Calculated properties

We ran r²SCAN on cleavage through a sheet of Sn on Al sites in the (10-10) plane of aluminum nitride AlN in P63mc (wurtzite phase, Sn areal density 1.62 nm⁻² (1 per 4 in-plane primitive cells), neutral supercell, cleavage plane between atomic layers separated by 1.79 Å, mixed Al/N termination on each side, Sn in the uncleaved crystal) and found that its partial charge on tin from Bader analysis is 1.54 e, its shortest tin-nitrogen distance is 2.108 Å, its atomic magnetic moment of tin is 0.18 μ_B and its elongation along the sheet normal is 0.09 Å. We ran DD-PBE0 on HSE06 geometries on La on Zr's site next to W on Hf's site in HfZrO4 in Pc (polar orthorhombic phase, Hf and Zr in alternate (001) planes, charge -3, spin 1, about C1 symmetry, nucleus: Zr with 7 O at 2.06 to 2.22 Å, 3.46 Å from the atom with the most spin) (remark: not checked against measurements) and found that its quadrupolar coupling constant of ⁹¹Zr is 24.4 MHz.